Relaxed structures from a DFT study of Si on Hf's site next to W on Hf's site in HfZrO4 (Pc); polar orthorhombic phase, Hf and Zr in alternate (001) planes

They can include metastable forms, forms that only their symmetry keeps from distorting, and reference structures, such as a clean host or a free molecule. Many lattices were held, and may come from another functional. Learned potentials proposed many of the starting structures, and made any amorphous part.

A supercell with the defect (22 Hf, 96 O, 1 Si, 1 W and 24 Zr atoms, net moment 2 μB), relaxed in HSE06:
144
Lattice="-5.2731 -10.1022 5.0861 -5.25 5.0511 -10.1482 5.2808 -5.0511 -10.1641" pbc="T T T"
Zr -0.131 -1.107 -17.859
O -1.368 -4.836 -16.494
O -1.38 0.2 -16.505
O -0.709 -2.184 -16.007
Si -4.704 -8.421 -15.4
Hf -2.366 -6.12 -15.194
Hf 0.213 -3.825 -15.244
Hf -2.418 -1.167 -15.245
O -1.154 -4.847 -13.958
O -3.798 -0.17 -13.964
O -1.174 0.18 -13.975
O -3.787 -5.227 -13.943
O -4.544 -7.987 -13.785
O -1.906 -7.254 -13.475
O 0.72 -2.831 -13.461
O -1.913 -2.174 -13.451
O -4.543 -2.856 -13.443
Zr -2.746 -8.964 -12.703
Zr -5.392 -6.284 -12.681
Zr -0.145 -6.235 -12.672
Zr 2.477 -3.875 -12.677
Zr -2.783 -3.832 -12.67
Zr -0.148 -1.172 -12.69
Zr -2.808 1.215 -12.697
O 3.574 -5.126 -11.542
O -4.049 -10.258 -11.394
O -1.412 -9.938 -11.41
O -4.073 -5.204 -11.408
O 1.112 -5.205 -11.403
O -1.465 -4.884 -11.408
O -4.042 -0.128 -11.396
O -1.427 0.204 -11.406
O -3.439 -7.831 -11.046
O -3.427 2.351 -10.958
O -5.988 -7.26 -10.902
O -0.773 -7.271 -10.896
O 1.916 -2.852 -10.877
O -3.371 -2.821 -10.89
O -5.989 -2.205 -10.885
O -0.736 -2.208 -10.913
Hf -2.487 -6.232 -10.164
Hf -2.441 -11.281 -10.131
Hf -5.085 -8.928 -10.144
Hf 0.193 -8.892 -10.146
W 2.804 -6.218 -10.097
Hf -5.093 -3.872 -10.141
Hf 0.149 -3.881 -10.149
Hf -2.437 -1.167 -10.15
Hf -5.096 1.199 -10.123
O -3.803 -10.253 -8.88
O -1.178 -9.92 -8.886
O 1.374 -5.291 -8.906
O -3.837 -5.227 -8.881
O -6.46 -4.862 -8.871
O -1.223 -4.872 -8.889
O 3.964 -4.899 -8.918
O -3.805 -0.172 -8.886
O -1.158 0.147 -8.887
O -6.446 0.167 -8.881
O -4.529 -7.897 -8.378
O -1.931 -7.258 -8.394
O 3.35 -7.258 -8.436
O -7.157 -7.25 -8.374
O -4.545 -2.857 -8.357
O 0.731 -2.88 -8.38
O -7.167 -2.189 -8.363
O -1.91 -2.196 -8.371
O -4.533 2.187 -8.361
O -1.898 -12.279 -8.346
O 0.7 -7.935 -8.335
Zr -0.126 -11.274 -7.655
Zr 2.497 -3.924 -7.676
Zr -2.769 -8.924 -7.58
Zr 2.482 -8.9 -7.615
Zr -5.43 -6.246 -7.597
Zr -0.175 -6.237 -7.617
Zr -2.79 -3.863 -7.601
Zr -8.046 -3.842 -7.62
Zr -5.396 -1.183 -7.603
Zr -0.136 -1.214 -7.601
Zr -2.78 1.167 -7.594
O -4.059 -10.281 -6.319
O 1.22 -10.264 -6.331
O -1.412 -10.028 -6.316
O -4.09 -5.211 -6.315
O 1.223 -5.237 -6.348
O -6.805 -4.911 -6.306
O -1.431 -4.894 -6.331
O -4.039 -0.168 -6.329
O -1.4 0.175 -6.33
O -9.678 -4.761 -6.155
O -0.636 -12.489 -5.841
O -3.351 -7.902 -5.806
O 1.919 -7.901 -5.803
O -5.976 -7.27 -5.795
O -0.744 -7.295 -5.834
O 1.915 -2.858 -5.811
O -3.356 -2.836 -5.801
O -8.582 -2.694 -5.845
O -5.986 -2.2 -5.815
O -0.73 -2.218 -5.838
O -3.336 2.206 -5.804
Hf -5.076 -8.933 -5.057
Hf 0.188 -8.922 -5.068
Hf -2.449 -6.227 -5.05
Hf 0.196 -3.857 -5.061
Hf -2.436 -1.17 -5.055
Hf -2.45 -11.33 -5.03
Hf -7.675 -6.27 -4.959
Hf -5.072 -3.844 -5.041
O -3.788 -10.297 -3.802
O -1.145 -9.965 -3.801
O -3.789 -5.213 -3.784
O -6.395 -4.897 -3.783
O -1.169 -4.895 -3.812
O -3.82 -0.173 -3.807
O -1.172 0.198 -3.806
O -8.981 -5.341 -3.696
O -1.905 -12.287 -3.255
O -4.522 -7.927 -3.276
O -7.108 -7.303 -3.271
O -1.903 -7.257 -3.291
O -4.544 -2.851 -3.279
O 0.693 -2.845 -3.283
O -1.89 -2.2 -3.32
Zr -2.761 -8.925 -2.52
Zr -5.366 -6.253 -2.495
Zr -0.144 -6.227 -2.526
Zr -2.769 -3.824 -2.501
Zr -0.216 -1.135 -2.423
O -1.414 -9.952 -1.26
O -1.426 -4.88 -1.253
O -4.046 -10.292 -1.217
O -4.048 -5.215 -1.228
O -3.353 -7.902 -0.744
O -5.981 -7.255 -0.707
O -3.407 -2.822 -0.722
O -0.793 -2.228 -0.708
Hf -2.473 -11.3 0.012
Hf -5.09 -8.927 0.022
Hf -2.459 -6.228 0.007
O -3.825 -5.223 1.281
O -3.825 -10.302 1.372
O -4.525 -7.873 1.746
